r²SCAN gives regular Ge-Ge bond near the GeO2/Ge(001) interface (1.1 Å into the Ge from interface 1, total charge 0, reaction: Ge-Ge + HF → Ge-F + H-Ge) (remark: one path at one site in one model; more than one step, with one saddle converged; not checked against measurements) an energy of the transition state with respect to the neutral site plus free HF of 2.21 eV.

HISS gives a regular Zn-O bond near the interface of amorphous HfO2 on amorphous In3GaZn2O8 (0.9 Å into the amorphous HfO2 from interface 1, total charge 0, reaction: among the atoms of Zn-O + HF, a step that breaks O-H and Hf-O and forms Zn-O, O-Hf and O-H) (remark: one path at one site in one model; a more direct path may be much lower; more than one step, with one saddle converged; not checked against measurements) an energy of the transition state with respect to the neutral site plus free HF of 0.54 eV.

r2SCAN+rVV10 predicts that O-vacancy defect near the interface of an amorphous SiO2 film on amorphous InGaZnO4 (5.9 Å into the amorphous SiO2 from interface 2, total charge 0, reaction: Si-Si + HF → Si-F + H-Si) (remark: one path at one site in one model; may include a change elsewhere in the stack; not checked against measurements) has an energy of the transition state with respect to the neutral site plus free HF of 1.12 eV and an energy of the final state with respect to the neutral site plus free HF of -0.96 eV.

HSE predicts that O vacancy close to the Si(001)/Si4O5N2 interface (0.3 Å into the amorphous Si4O5N2 from interface 1, total charge 0, reaction: Si-Si + HF → Si-F + H-Si) (remark: one path at one site in one model; not checked against measurements) has an energy of the transition state with respect to the neutral site plus free HF of 1.39 eV and an energy of the final state with respect to the neutral site plus free HF of -1.38 eV.